{"formula": "Pd(111) with 3.8 F per nm² on its terrace", "case": "etch step *PdF + *F → PdF2(g) (the Pd is an adatom, and takes F from the terrace), 1.05 nm² cell", "xc": "rev-vdW-DF2//r²SCAN+rVV10", "remark": "not checked against measurements; its electronic state is in doubt", "reaction energy with the adsorbed products as the final state [eV]": -0.86, "reaction energy to the most stable adsorbed product state found [eV]": -0.90}
{"formula": "Si(100)-(2×1), with one F on each dimer atom", "case": "one impact of a neutral 50 eV Ar atom, incident at 75° from the normal, on a line that passes 1.24 Å from F 1.5 Å above the top and 0.74 Å from F 1.5 Å above the top, slab at 0 K, depths below the host's highest atom, negative above it", "xc": "r²SCAN molecular dynamics", "remark": "one trajectory, not a mean", "kinetic energy of the substrate at t = 98.2 fs [eV]": 2.48, "kinetic energy of the substrate at t = 138.9 fs [eV]": 2.50, "kinetic energy of the substrate at t = 516.9 fs [eV]": 1.89}
{"formula": "SiH3SiH2 on NbSi2(10-12) with Si termination and an Cl precoverage of 9.1 per nm²", "case": "supercell area of 1.53 nm²", "xc": "rev-vdW-DF2", "remark": "the surface itself rearranges; the layer rearranges into a higher form than its reference, and a lower one may exist; an adsorbed state may be short-lived; the layer has a lower arrangement that the search missed; the search may have missed a lower arrangement of the layer; may include a further rebuilding of the surface", "shortest Si-Si bond length at the adsorbate/surface interface [angstrom]": 2.47, "shortest Si-Nb distance (adsorbate Si, surface Nb) [angstrom]": 2.68, "shortest H-Nb distance (adsorbate H, surface Nb) [angstrom]": 1.89, "maximum Si-H bond length within the adsorbate [angstrom]": 1.75, "r(Si–Si) within the adsorbate [angstrom]": 2.36}
{"formula": "layered hexagonal (held flat) Al0.75Sc0.25N with Si on 6.25% of the cation sites and compensating vacancies on 2.08% of the cation sites", "case": "clamped to the wurtzite phase's (0001) plane at -3% biaxial strain, one quasi-random Al32Sc12Si3N48 cell", "xc": "r2SCAN", "remark": "not checked against measurements", "relative energy (wurtzite film = 0) [meV per formula unit]": 496.6}
{"formula": "HfF4(-111)", "case": "reaction Hf(acac)3* + F* + Sn(acac)2(g) → Hf(acac)4* + SnF(acac)(g) at a top Hf atom (originally bonded to 6 F), 1.78 nm² cell", "xc": "RPBE//r²SCAN+rVV10", "remark": "not checked against measurements; a state may be metastable; crowded by its periodic images", "ΔE of ligand uptake [eV]": 1.62}
{"formula": "4H-carborundum", "case": "complex of a substitutional sulfur impurity at the carbon site and a silicon vacancy, 4H polytype, charge +1, spin 3/2, on the hexagonal site of Si and the quasi-cubic site of C, about Cs symmetry, nucleus: Si with 4 C at 1.85 to 1.89 Å, 1.85 Å from the atom with the most spin, mean of 2 alike", "xc": "HSE06", "remark": "a state with opposed spins is lower; the ground state is unsure; the isotropic part lacks core polarization", "isotropic ²⁹Si hyperfine parameter A_iso [MHz]": 11.0, "A_dip(²⁹Si) (A∥ = A_iso + 2A_dip) [MHz]": 0.18}
{"formula": "V adatom on Cu(110)", "xc": "transition-state theory on RPBE with r²SCAN+rVV10's prefactor", "remark": "the same calculation in r2SCAN+rVV10 missed its lab check on barriers; the adatom is metastable, as it's lower once it enters or rearranges the surface", "adatom hop rate per path along the easy diffusion direction at 25 °C [s⁻¹]": 4.9e+09, "adatom hop rate per path along the easy diffusion direction at 100 °C [s⁻¹]": 1.7e+10, "adatom hop rate per path along the easy diffusion direction at 250 °C [s⁻¹]": 6.9e+10}
{"formula": "InGaZnO4 (space group R3m) doped with 1.4×10²¹ cm⁻³ I on 2.78% of the O sites", "case": "Ga and Zn in separate layers, periodic neutral dopants, site beside 1 Ga and 3 Zn, undoped r2SCAN lattice, no SOC", "xc": "r2SCAN", "remark": "not checked against measurements", "scattering potential of the dopant for conduction electrons (product of cell volume and r.m.s. matrix element, wave vector change 0.73 Å⁻¹, 1.51 eV from the band edge) [eV Å³]": 34}